* amorphous indium gallium oxide with an atomic In:Ga ratio of 3:1, O atom (bonded to 4 In; 3.91 Å from the defect) at interstitial H (charge +1; as a hydroxyl; nearest metals Ga at 2.5 Å, In at 2.7 Å, Ga at 2.9 Å, Ga at 3.2 Å and In at 3.2 Å): r²SCAN (remark: not checked against measurements; a learned potential made the glass; without the cell's charged background, about 0.2 eV higher per unit of positive charge; with the core hole its sign may differ) ΔEB(O 1s, initial state) with respect to the pristine-film O average 0.28 eV, O 1s binding energy shift in the initial-state approximation, relative to the same atom without the defect 0.09 eV
* low-density non-crystalline InGaZnO4 (mass density 5.24 g/cm³), O atom (bonded to 3 In and 1 Zn; 3.16 Å from the defect) at an O vacancy holding two H (charge 0; as two H on metals; the missing O was bonded to 1 In, 1 Ga and 1 Zn; nearest metals Ga at 1.7 Å, Zn at 1.8 Å, In at 2.7 Å, Zn at 2.8 Å and In at 3.5 Å): r²SCAN (remark: not checked against measurements; a learned potential made the glass; with the core hole its sign may differ) ΔEB(O 1s, initial state) with respect to the pristine-film O average -0.04 eV, O 1s binding energy shift in the initial-state approximation, relative to the same atom without the defect -0.03 eV